{"formula": "Ti2NbAl3", "sg": "P-3m1", "case": "(11-20) surface, 4.5 Å film", "xc": "GGA-PBEsol", "surface formation energy [J m-2]": 1.75}
{"formula": "Ga2TeS", "sg": "C2/m", "xc": "PET-OMAD-S+D3(BJ) (machine-learned potential)", "volume per atom [Å^3/atom]": 24.7}
{"formula": "MgScAu4Al2", "sg": "#166", "case": "neutral gold antisite on the aluminum site, 32-atom simulation cell", "xc": "GGA-PBEsol", "mean density of states in a window of roughly ±0.4 eV centred on EF [states/eV per atom]": 0.386}
{"formula": "Ba2NbMoO6", "sg": "Fm-3m", "case": "Sc substituting for Mo, 1 in 4", "xc": "r2SCAN+rVV10", "mean density of states in a window of roughly ±0.4 eV centred on EF [states/eV per atom]": 0.101, "spin polarisation near the Fermi level [%]": 34.76, "total spin magnetic moment of the cell [μB]": 8.735, "maximum spin magnetic moment on a single atom [μB]": 1.678}